Simulation summary

crystal & system & method & remark & ΔE$_{mix}$ vs. isostructural 2D GaTe and 2D InTe [meV atom⁻¹] \\
\hline
In$_{5}$GaTe$_{6}$ & two-dimensional structure & PBEsol & doubtful: the cell and its end members may not have kept one structure & 4.288 \\